Computed values

formula  symmetry  theory  result
Ti2TaPd  P4/mmm  LAK  mean density of states in a window of roughly ±0.2 eV centred on EF 0.838 states/eV per atom; average band velocity magnitude at EF 4.072 10⁵ m/s
CsLiO2Cl  No. 8  r²SCAN  volumetric mass density 2.920 g/cm³; mean nearest-neighbour distance 2.033 Å; cell length a 8.799 Å; length of lattice vector b 3.781 Å; β (conventional cell) 118.5 deg; ⟨d⟩ from the Li site to its 7 NNs 2.671 Å